Calculated properties

amorphous InGaZnO4 (cooled at 3 K/ps), O atom (bonded to 2 In, 1 Ga and 1 Zn; 2.55 Å from the defect) at an O vacancy holding two H (charge 0; as two H on metals; the missing O was bonded to 3 In and 1 Zn; nearest metals Zn at 1.9 Å, In at 2.2 Å, In at 2.2 Å, In at 2.3 Å and Ga at 3.1 Å) by r²SCAN (remark: such values missed their lab check; a learned potential made the glass) -> quadrupole coupling C_Q of ¹⁷O -2.07 MHz, field-gradient asymmetry η 0.71